First-principles data

With HSE06 at r²SCAN's lattice, we obtain for a C–S defect pair (C_O–S_O) in monoclinic HfO2 (charge state +1, 3-fold coordinated O site, C1 symmetry) a bond length C-S (at the defect) of 1.719 Å.